With r²SCAN+rVV10, we obtain for Mo(CO)6 adsorbed on a full inhibitor layer of octylphosphonic acid (bound by OctPO3H2 + OH* → PC8H18O3* + H2O; 4.1 per nm²), less one molecule per cell, on a-SiO₂ with a surface OH coverage of 4.1 per nm² (1.45 nm² of surface per supercell) (remark: one patch of a glass that a learned potential made; the reference layer relaxed to a lower form; the slab has a lower form) a shortest distance from the molecule's O to an inhibitor's H of 2.52 Å, a height of the precursor's Mo above the undisturbed layer's top heavy atom of 1.0 Å and a net Bader charge of the adsorbed molecule of -0.03 e.
With transition-state theory on rev-vdW-DF2//r²SCAN+rVV10, we obtain for HfCl4 adsorbed on a full inhibitor layer of 1,3-diisopropylimidazol-2-ylidene (bound by IiPr → IiPr*; 1.3 per nm²) on clean copper (111) surface (1.48 nm² of surface per supercell) (remark: not checked against measurements; it binds more strongly between the inhibitors; rates may be too high at low temperature; with estimated vibrations) a log10 of the rate constant of molecular desorption in s⁻¹ (150 °C) of 12.3.
Calculations on the reaction Mo(C6H6)2 → C12H11Mo* + H* (by C-H scission) at a full inhibitor layer of acetylacetone (enol) (bound by Hacac → C5H7O2* + ½ H2; 2.7 per nm²) on clean tungsten (110) surface (1.48 nm² of surface per supercell) with r²SCAN+rVV10 (remark: not checked against measurements; an unconfirmed saddle; the top may be a constrained point on the way into the layer) yield an activation barrier (from the adsorbed state) of 3.19 eV.
With optB88-vdW//r²SCAN+rVV10, we obtain for the reaction Mo(PhEt)(PhEt·H)* + H2 → Mo(PhEt·H)(H2)* + PhEt on amorphous Al₂O₃ (7.2 OH per nm²) after chemisorption of Mo(PhEt)2 as O-Mo(PhEt)(PhEt·H)* at O-H* sites, with no ligand released (2.22 nm² of surface per supercell) (remark: not checked against measurements; one patch of a glass that a learned potential made; the slab has a lower form) a reaction energy (from the separated reactants to the separated products) of 2.27 eV.